ordered In0.5Al0.5As0.25Sb0.75 (#25) by LDA → E_form -0.18 eV per atom